Computed values

- CaNi2Si2 (I4/mmm), r2SCAN structure: r²SCAN + Boltzmann transport with a constant mean free path (remark: not checked against measurements) transverse ordinary magnetoresistance Δρ/ρ0 (three-axis mean, B × mean free path = 100 T·nm) 1.2 %, transverse ordinary magnetoresistance Δρ/ρ0 (three-axis mean, B × mean free path = 1000 T·nm) 31 %, three-axis-averaged longitudinal orbital magnetoresistance at Bλ = 100 T·nm 0.60 %, three-axis-averaged longitudinal orbital magnetoresistance at Bλ = 1000 T·nm 16 %
- two-atom system of uncharged K and Sc in free space, lowest-energy state found, with respect to the isolated atoms: scalar-relativistic PBE0 (remark: not checked against measurements) pair potential V(r) at r = 0.5 Å 876.4 eV, pair potential V(r) at r = 0.6 Å 530.2 eV, pair potential V(r) at r = 0.7 Å 331.9 eV, pair potential V(r) at r = 0.8 Å 204.8 eV, pair potential V(r) at r = 0.9 Å 129.6 eV, pair potential V(r) at r = 1 Å 88.12 eV
- electron-impact fragmentation of Zr(GeH3)Cl3 gas into the positive ion ZrCl3⁺ and the negative ion GeH3⁻: B2GP-PLYP-D3(BJ)//ωB97X-D3(BJ) (remark: not checked against measurements) thermodynamic threshold (T = 0 K) 8.78 eV
- the gas-phase ion-pair formation e⁻ + Si(SiH3)F2 → SiF2⁻ + SiH3⁺ + e⁻: ωB97M-V//ωB97X-D3(BJ) (remark: not checked against measurements) thermodynamic threshold (T = 0 K) 8.82 eV
- gas-phase reaction TaEt5 + HF → TaEt4F + C2H6: CCSD(T)//PBE0-D3(BJ) (remark: not checked against measurements; the reactants first form a complex; the barrier from the reactants' complex may be much higher) one-step barrier height in enthalpy at 298 K with respect to the free reactants -3.1 kJ mol⁻¹
- amorphous In-Ga-Zn-O (In:Ga:Zn = 3:1:1), O atom (neighbours In at 2.10 Å (which has 5 O), In at 2.12 Å (6 O), In at 2.12 Å (5 O); 2.23 Å from the defect) at an O vacancy (charge +2; the missing O was bonded to 3 In; nearest metals In at 2.2 Å, In at 2.2 Å, In at 2.7 Å, In at 3.4 Å and In at 3.6 Å), smeared by 1 eV, energy axis anchored to the peak position measured for ZnO: r²SCAN with half a core hole (remark: such values missed their lab check; a learned potential made the glass; includes a lasting rearrangement of the glass) O K-edge absorption onset at a cross section of 0.25 Mb 531.31 eV, spectral centroid Ec of the oxygen K-edge absorption in the range 528 to 548 eV 538.14 eV, energy position of peak 1 of 3 in the O K-edge X-ray absorption near-edge structure 533.3 eV, O K-edge absorption peak energy (2nd of 3 peaks) 536.2 eV, energy position of peak 3 of 3 in the O K-edge absorption spectrum 539.7 eV
- gas-phase dissociative electron attachment e⁻ + ZnMe(CH2tBu) → Zn(CH2tBu)⁻ + CH3: ωB97M-V//ωB97X-D3(BJ) (remark: not checked against measurements) thermodynamic threshold (T = 0 K) 2.29 eV
- the reaction CH3C(CH2)CH2* → CH3C(CH)CH2* + H* on Mo(110): r²SCAN+rVV10//rev-vdW-DF2 (remark: the same calculation in rev-vdW-DF2 missed its lab check) activation barrier relative to the adsorbed reactant 0.57 eV
- monoclinic HfO2(010) between Mo(110) electrodes, O atom (bonded to 3 Hf at 2.02 to 2.17 Å; 4.4 Å into the monoclinic HfO2(010) from the electrode's outer plane) in a stack: LAK ΔSCF on r²SCAN geometries (remark: atoms' shifts narrowly missed their lab check; one small model of the interface; the shift's zero is unsure by a few tenths of an eV) O 1s CLS vs. mean BE in m-HfO2(010) at 3–5.5 Å from the metal -0.37 eV
- one Ir atom on free-standing monolayer graphene with a single C vacancy at 4% biaxial stretching: rev-vdW-DF2 on r²SCAN+rVV10 geometries (remark: not checked against measurements; leaving the opening costs more) penetration barrier through the sheet from the landing site 1.65 eV
- intermetallic NiAl (Pm-3m, No. 221), one B atom captured by the Ni monovacancy, boron with 8 Al and 6 Ni in its coordination shell: DFT-r2SCAN B vibrational energy ħω (lowest of three modes, frozen host lattice) 33 meV, B LVM energy (middle of 3 modes, fixed host) 33 meV, ħω_max of the three B modes (fixed host) 33 meV
- W (Im-3m, No. 229), W-site Pd at the energy barrier top for 1/2[1-11] shear on (110): PBEsol on r²SCAN geometries (remark: not checked against measurements; the reference site may not be converged) segregation energy at the site closest to the fault plane (negative = bound) -1.090 eV
- intermetallic MgIn3 (Pm-3m, No. 221), structure optimized with r2SCAN: HSE06 + Boltzmann transport with a constant relaxation time (remark: the same calculation in r2SCAN missed its lab check on Hall coefficients for a constant mean free path; the mean Hall coefficient's sign depends on the scattering that is assumed) ordinary Hall coefficient for ωcτ ≪ 1 at 295 K (RH < 0 for electrons) -0.107 ×10⁻¹⁰ m³/C
- gallium nitride GaN, nearest-neighbor H_i–Al_Ga pair, charge +1, atom: Ga with 4 N at 1.88 to 2.43 Å and 1 H at 1.92 Å, 1.9 Å from the defect: PBEsol ΔSCF on r²SCAN geometries (remark: such values missed their lab check, which had only other elements) Ga 2p core-level shift relative to the perfect crystal 1.13 eV
- non-crystalline InGaZnO4 formed by cooling at 270 kelvin per picosecond, O atom (bonded to 1 In and 2 Zn; 3.23 Å from the defect) at interstitial H (charge +1; as a hydroxyl; nearest metals In at 2.4 Å, In at 2.6 Å, Zn at 2.8 Å, Zn at 2.8 Å and Ga at 2.8 Å): DFT-r2SCAN (remark: not checked against measurements; a learned potential made the glass; without the cell's charged background, about 0.2 eV higher per unit of positive charge; with the core hole its sign may differ) O 1s BE shift (initial state only) vs. mean O BE of the defect-free film 0.07 eV, defect-induced initial-state shift in the O 1s binding energy of the same atom 0.27 eV
- CH3CH2OH/Cu(111): r²SCAN+rVV10//rev-vdW-DF2 (remark: the same calculation in rev-vdW-DF2 missed its lab check on binding energies) Gibbs free energy change on adsorption (harmonic) at 200 °C and 10 Pa 0.50 eV, Gibbs free energy change on adsorption (harmonic) at 300 °C and 10 Pa 0.73 eV, Gibbs free energy change on adsorption (harmonic) at 400 °C and 10 Pa 0.96 eV